Computed values

formula, space group, case, functional, remark, result, observed
RuIr5, Cmmm, "(100) slab, 3.8 Å thick", DFT-PBEsol, -, calculated band gap 0.00 eV, -
V7Sn, I4/mmm, "(100) slab, 8.5 Å thick", MACE-MPA-0 (machine-learned potential), -, surface energy 2.05 J/m², -
ZrNiSi, Pnma, "neutral antisite Zr on the Ni sublattice (ZrNi), supercell size: 24 atoms", DFT-PBEsol, -, density of states within about 0.4 eV of the Fermi level 0.570 states/eV per atom, -
BaBiO3, R3, "Sn substituting for Bi (site 2 of 2), 1 in 8", WC, -, calculated widest gap near the Fermi level 1.064 eV; calculated gap between filled and empty levels 0.248 eV, -
Nb2Pt3, Immm, "(001) slab, 21.2 Å thick", DFT-r2SCAN, -, density of states within about 0.2 eV of the Fermi level 0.863 states/eV per atom, -
NiCu8, I4/mmm, "(001) slab, 7.1 Å thick", AM05, doubtful: it includes the strain energy of another functional's geometry, surface energy 2.25 J/m², -
Ag2GaBS4, I-4, "(100) slab, 13.7 Å thick", DFT-PBEsol, -, calculated band gap 0.95 eV, -
LaPdGeP, P4/nmm, "neutral P vacancy, 32-atom cell", BLYP, -, density of states within about 0.4 eV of the Fermi level 0.520 states/eV per atom, -
Nb5GaSn2, C2/c, "(010) slab, 10.6 Å thick", DFT-PBEsol, -, surface energy 2.13 J/m², -
PbPdF4, I4/mcm, "Cu replacing Pd (CuPd), 1/4 substitution", DD-RSH-CAM, -, calculated widest gap near the Fermi level 5.667 eV; calculated gap between filled and empty levels 5.667 eV; net spin moment of the cell 1 μB; largest spin moment on one atom 0.914 μB, -
MgZn4O5, Immm, "(010) slab, 8.5 Å thick", DFT-r2SCAN, -, ionization potential 5.14 eV, -
CaAg4Al6, P-6m2, "Cu substituting for Ag (9-fold site), 1 in 12", DFT-HSE06, doubtful: it includes the strain energy of another functional's geometry, substitution energy -0.62 eV, -
Cu3Au-type MnNi3, -, -, DFT-HSE06, -, net moment 1.44 μB per atom, saturation moment per atom = 1.02 μB (atomically ordered)
ScRhGaAl4, P4/mmm, "neutral native Ga interstitial (Ga_i), supercell size: 28 atoms", DFT-r2SCAN, doubtful: a label or description may not fit the structure that was computed, density of states within about 0.4 eV of the Fermi level 0.337 states/eV per atom, -
Zr3MoAl2N2, P3m1, -, DFT-HSE06, -, calculated band gap 0.00 eV, -
PbZnTe2, -, "neutral Pb vacancy defect (VPb) in a sheet, 36-atom supercell, elemental reference states", PBEsol+D3, doubtful: it includes the strain energy of another functional's geometry, defect formation energy 2.57 eV, -